* Sn4Co (P4/nbm): r2SCAN+rVV10 density of states within about 0.2 eV of the Fermi energy 0.395 states/eV per atom
* InAl2BP4 (R3m), neutral O interstitial, 32-atom cell, from the pure elements: DFT (r2SCAN) defect formation enthalpy ΔHf -3.69 eV
* T′-phase CuLa2O4, Rh replacing Cu (Rh_Cu), site fraction 1/5: hybrid DFT (HSE06) spin polarization near EF -84.03 %, largest single-site spin moment (m_max) 0.747 μ_B
* PbSrSe2 (P4/mmm), (110) facet, thickness t = 9.2 Å: BLYP ionization potential (IP) 3.90 eV